Calculated properties

Pd5Se (C2/m), (100) surface, 3.8 Å film | r2SCAN+SOC | work function: 4.68 eV
Zr4CuAs (P4/mcc), (101) surface, 6.2 Å film | HSE12 | work function: 3.48 eV
platinum digermanide (#58), (110) surface, 4.2 Å film | HSEsol | work function: 5.18 eV
cobalt diselenide (#12), (001) surface, 8.0 Å film | DFT (PBEsol) | work function: 4.83 eV
OsSbTe (#14), (110) surface, 8.9 Å film | DFT (PBEsol) | work function: 4.68 eV
TaVSi (#62), (001) surface, 3.9 Å film | HSE12s | work function: 4.48 eV
BaAg$_{2}$Ge$_{2}$ (#139), (100) surface, 4.6 Å film | r2SCAN meta-GGA | work function: 3.34 eV
PdCu$_{4}$Zn$_{5}$, thin film exposing the (110) face, about 8 Å thick, with Mg for the outermost Zn | WC | work function: 3.67 eV
KTl, (11-20) film, about 11 Å thick, with Hg for the outermost Tl | DFT-LDA (remark: doubtful: the cells may differ in a second way, such as a distortion that only some of them made, so their differences needn't come from the stated change) | work function: 2.04 eV
PtZnIn (#216), (110) surface, 8.7 Å film | TM | work function: 4.32 eV
HfNb$_{2}$CN$_{2}$ (#107), (100) surface, 9.4 Å film | DFT (PBEsol) | work function: 3.63 eV
ordered La$_{2}$Br$_{2.5}$Cl$_{0.5}$ (#12), (010) surface, 8.0 Å film | HSE06 hybrid DFT (remark: doubtful: this k-mesh is coarse for a metal) | work function: 2.60 eV
Mg$_{2}$In$_{7}$ (#162), (0001) surface, 14.4 Å film | r2SCAN meta-GGA | work function: 4.13 eV
Mg$_{2}$RuGa (#194), (10-10) surface, 3.7 Å film | HSE06 hybrid DFT | work function: 3.33 eV
Zr$_{2}$Ni$_{2}$GaSb (#122), (110) surface, 8.4 Å film | DFT-LDA | work function: 4.07 eV
Ta$_{4}$ZnGaC$_{2}$ (#187), (11-20) surface, 7.7 Å film | DFT (PBEsol) | work function: 3.85 eV